Calculated properties

Compound & System & Theory & Remark & Result \\
\hline
amorphous oxide of In and Ga in the atomic ratio 2:1 & O atom (bonded to 2 In and 1 Ga at 1.90 to 2.11 Å), melt-quench model no. 6, without defects & HSE06 on r²SCAN geometries & such values missed their lab check; a learned potential made the glass & ¹⁷O NMR quadrupolar coupling parameter C_Q 4.18 MHz \\
amorphous oxide of Ga and Zn in the atomic ratio 5:1 & O atom (bonded to 3 Ga; 3.62 Å from the defect) at an O vacancy (charge 0; the missing O was bonded to 1 Ga and 2 Zn; nearest metals Ga at 1.5 Å, Zn at 1.6 Å, Zn at 2.5 Å, Ga at 3.2 Å and Ga at 3.5 Å) & LAK on r²SCAN geometries & such values missed their lab check; a learned potential made the glass & ¹⁷O NMR quadrupolar coupling parameter C_Q 4.68 MHz \\
amorphous oxide of In and Zn in the atomic ratio 5:1 & O atom (bonded to 3 In and 1 Zn; 2.85 Å from the defect) at an O vacancy holding two H (charge 0; as two H on metals; the missing O was bonded to 2 In and 1 Zn; nearest metals Zn at 1.9 Å, In at 2.2 Å, In at 2.4 Å, Zn at 3.2 Å and In at 3.4 Å) & HSE06 on r²SCAN geometries & such values missed their lab check; a learned potential made the glass; the structure isn't a minimum in HSE06 & ¹⁷O NMR quadrupolar coupling parameter C_Q 1.53 MHz \\
amorphous oxide of Ga and Zn in the atomic ratio 1:2 & O atom (bonded to 3 Ga at 1.84 to 1.95 Å), melt-quench model no. 6, without defects & r2SCAN & such values missed their lab check; a learned potential made the glass & ¹⁷O NMR quadrupolar coupling parameter C_Q 5.81 MHz; quadrupolar asymmetry parameter η$_{Q}$ 0.28 \\